Computed values

rhombohedral ScMgPd4Ga2 in R-3m was studied in DFT (r2SCAN), where its shear modulus of elasticity equals 37.5 GPa, its tensile modulus equals 103 GPa, its Poisson ratio equals 0.37, its D_calc equals 8.54 g/cc, its incompressibility K equals 137 GPa and its universal anisotropy equals 2.1.
Ho2RhGe2 in C2/m was studied in DFT (r2SCAN), where its shear modulus of elasticity equals 57.2 GPa, its tensile modulus equals 145 GPa, its Poisson ratio equals 0.27, its D_calc equals 9.51 g/cc, its incompressibility K equals 105 GPa and its universal anisotropy equals 0.12.
Within DFT (r2SCAN), La3Ni4P4O2 in I4/mmm is found to have a shear modulus of elasticity of 51.4 GPa, a tensile modulus of 133 GPa, a Poisson ratio of 0.29, a D_calc of 6.31 g/cc, an incompressibility K of 100 GPa and a universal anisotropy of 0.96.
Within DFT (r2SCAN), hexagonal Hf6PtIn2 in P-62m is found to have a shear modulus of elasticity of 63.6 GPa, a tensile modulus of 163 GPa, a Poisson ratio of 0.28, a D_calc of 12.9 g/cc, an incompressibility K of 125 GPa and a universal anisotropy of 0.26.
Within DFT (r2SCAN), tetragonal CrPt2 in I4/mmm is found to have a shear modulus of elasticity of 109 GPa, a tensile modulus of 281 GPa, a Poisson ratio of 0.29, a D_calc of 16.8 g/cc, an incompressibility K of 222 GPa and a universal anisotropy of 0.28.
trigonal AgZnGaF6 in P-31c was studied in DFT (r2SCAN), where its shear modulus of elasticity equals 17.0 GPa, its tensile modulus equals 46.3 GPa, its Poisson ratio equals 0.37, its D_calc equals 4.85 g/cc, its incompressibility K equals 48.6 GPa and its universal anisotropy equals 1.5.
hexagonal Sc2Al in P63/mmc was studied in DFT (r2SCAN), where its shear modulus of elasticity equals 50.8 GPa, its tensile modulus equals 124 GPa, its Poisson ratio equals 0.22, its D_calc equals 3.04 g/cc, its incompressibility K equals 73.2 GPa and its universal anisotropy equals 0.16.
Within DFT (r2SCAN), rhombohedral AgScS2 in R3m is found to have a shear modulus of elasticity of 22.1 GPa, a tensile modulus of 60.2 GPa, a Poisson ratio of 0.36, a D_calc of 4.32 g/cc, an incompressibility K of 72.0 GPa and a universal anisotropy of 2.7.
orthorhombic YNi2B6 in Immm was studied in DFT (r2SCAN), where its shear modulus of elasticity equals 124 GPa, its tensile modulus equals 315 GPa, its Poisson ratio equals 0.27, its D_calc equals 5.58 g/cc, its incompressibility K equals 222 GPa and its universal anisotropy equals 0.34.
orthorhombic ScTiIn in Cmcm was studied in DFT (r2SCAN), where its shear modulus of elasticity equals 42.0 GPa, its tensile modulus equals 107 GPa, its Poisson ratio equals 0.28, its D_calc equals 5.50 g/cc, its incompressibility K equals 80.5 GPa and its universal anisotropy equals 0.77.
La3Pt4As2 in C2/m was studied in DFT (r2SCAN), where its shear modulus of elasticity equals 36.7 GPa, its tensile modulus equals 99.5 GPa, its Poisson ratio equals 0.35, its D_calc equals 10.9 g/cc, its incompressibility K equals 109 GPa and its universal anisotropy equals 0.53.
Within r²SCAN+rVV10, beta-ZrNI is found to have a shear modulus of elasticity of 26.4 GPa, a tensile modulus of 67.6 GPa, a Poisson ratio of 0.28, a D_calc of 6.10 g/cc, an incompressibility K of 41.1 GPa and a universal anisotropy of 4.5. In the lab, ZrNI (FeOCl type, Pmmn) shows a density of 5.31 g/cm³ (X-ray density, X-ray powder diffraction).
orthorhombic LaMg2Ga4 in Immm was studied in DFT (r2SCAN), where its shear modulus of elasticity equals 37.2 GPa, its tensile modulus equals 92.9 GPa, its Poisson ratio equals 0.25, its D_calc equals 5.06 g/cc, its incompressibility K equals 60.6 GPa and its universal anisotropy equals 0.56.
Within r²SCAN+U, rhombohedral CuFe(PO4)2 in R3 is found to have a shear modulus of elasticity of 45.7 GPa, a tensile modulus of 123 GPa, a Poisson ratio of 0.35, a D_calc of 3.64 g/cc, an incompressibility K of 131 GPa and a universal anisotropy of 0.67.
tetragonal Mg4AlSn in P4/mmm was studied in DFT (r2SCAN), where its shear modulus of elasticity equals 25.9 GPa, its tensile modulus equals 64.8 GPa, its Poisson ratio equals 0.25, its D_calc equals 2.68 g/cc, its incompressibility K equals 43.4 GPa and its universal anisotropy equals 0.20.
Within DFT (r2SCAN), tetragonal LaRu2In2B in P4/mmm is found to have a shear modulus of elasticity of 84.4 GPa, a tensile modulus of 208 GPa, a Poisson ratio of 0.23, a D_calc of 8.59 g/cc, an incompressibility K of 129 GPa and a universal anisotropy of 0.17.